Benchmark for EuRu2P2 (I4/mmm)

### Lattice constant c
| source | value | notes |
|---|---|---|
| DFT (PBEsol) | 9.899 Å | calculated |
| lab | 10.772 Å | ThCr2Si2 type |

### Lattice constant a
| source | value | notes |
|---|---|---|
| DFT (PBEsol) | 4.024 Å | calculated |
| lab | 4.029 Å | ThCr2Si2 type |